Calculated properties

Crystal	Space group	Functional	Result
ordered Sr$_{0.5}$Ca$_{0.5}$CuGa	P$\bar{3}$m1, trigonal	r2SCAN	field gradient Vzz (Ga) 10.7 ×10²¹ V/m²; field gradient's asymmetry (Ga) 0.00; quadrupole coupling size (Ga) 44.1 MHz; highest NQR line (Ga) 22.1 MHz
AlCu$_7$La$_2$Zn$_2$	P2/m, monoclinic	r2SCAN	field gradient Vzz (La) 5.97 ×10²¹ V/m²; field gradient's asymmetry (La) 0.22; quadrupole coupling size (La) 29.7 MHz; highest NQR line (La) 6.34 MHz; field gradient Vzz (Zn) 3.02 ×10²¹ V/m²; field gradient's asymmetry (Zn) 0.26
NbPd$_9$Sc$_2$	P4/mmm, tetragonal	r2SCAN	field gradient Vzz (Sc) 0.19 ×10²¹ V/m²; field gradient's asymmetry (Sc) 0.00; quadrupole coupling size (Sc) 1.00 MHz; highest NQR line (Sc) 0.215 MHz; field gradient Vzz (Nb) -1.27 ×10²¹ V/m²; field gradient's asymmetry (Nb) 0.00
C$_8$H$_{16}$N$_2$NiS$_2$	C2/c, monoclinic	r²SCAN+rVV10	field gradient Vzz (N) -6.37 ×10²¹ V/m²; field gradient's asymmetry (N) 0.01; quadrupole coupling size (N) 3.15 MHz; highest NQR line (N) 2.37 MHz; field gradient Vzz (Ni) -14.9 ×10²¹ V/m²; field gradient's asymmetry (Ni) 0.13
C$_8$H$_9$BF$_5$NS	P$\bar{1}$, triclinic	r²SCAN+rVV10	field gradient Vzz (B) -1.90 ×10²¹ V/m²; field gradient's asymmetry (B) 0.66; quadrupole coupling size (B) 1.86 MHz; highest NQR line (B) 0.995 MHz; field gradient Vzz (N) -4.16 ×10²¹ V/m²; field gradient's asymmetry (N) 0.35
BaCd$_2$	Imma, orthorhombic	r2SCAN	field gradient Vzz (Ba) -2.83 ×10²¹ V/m²; field gradient's asymmetry (Ba) 0.35; quadrupole coupling size (Ba) 16.1 MHz; highest NQR line (Ba) 8.23 MHz; field gradient Vzz (Cd) 4.36 ×10²¹ V/m²; field gradient's asymmetry (Cd) 0.35
CuGeNiS$_4$	Imma, orthorhombic	r2SCAN	field gradient Vzz (Cu) 0.86 ×10²¹ V/m²; field gradient's asymmetry (Cu) 0.61; quadrupole coupling size (Cu) 4.60 MHz; highest NQR line (Cu) 2.44 MHz; field gradient Vzz (Ni) -0.85 ×10²¹ V/m²; field gradient's asymmetry (Ni) 0.84
C12H24HgI2O6	C2/m	r²SCAN+rVV10	field gradient Vzz (I) 67.8 ×10²¹ V/m²; field gradient's asymmetry (I) 0.03; quadrupole coupling size (I) 1127 MHz; highest NQR line (I) 338 MHz
Mg$_2$SnSrZn	I4mm, tetragonal	r2SCAN	field gradient Vzz (Sn) 4.95 ×10²¹ V/m²; field gradient's asymmetry (Sn) 0.00
Cd$_4$GeSe$_6$	Cc, monoclinic	r²SCAN+rVV10	field gradient Vzz (Ge) -1.67 ×10²¹ V/m²; field gradient's asymmetry (Ge) 0.99; quadrupole coupling size (Ge) 7.90 MHz; highest NQR line (Ge) 1.21 MHz
CaCl$_6$GePb	P4$_2$nm, tetragonal	r²SCAN+rVV10	field gradient Vzz (Ge) -1.16 ×10²¹ V/m²; field gradient's asymmetry (Ge) 0.04; quadrupole coupling size (Ge) 5.48 MHz; highest NQR line (Ge) 0.913 MHz
FeHO$_7$P$_2$	P2$_1$/c, monoclinic	r²SCAN+U	field gradient Vzz (Fe) -5.04 ×10²¹ V/m²; field gradient's asymmetry (Fe) 0.33; field gradient Vzz (H) 3.47 ×10²¹ V/m²; field gradient's asymmetry (H) 0.11; quadrupole coupling size (H) 0.240 MHz; highest NQR line (H) 0.186 MHz